[r2SCAN] ullmannite-type BiIrS: C11 = 273 GPa, C12 = 69.4 GPa, C44 = 70.8 GPa
[r2SCAN] GdNi4Si (Cmmm): C44 = 62.0 GPa, C55 = 90.9 GPa, C66 = 61.1 GPa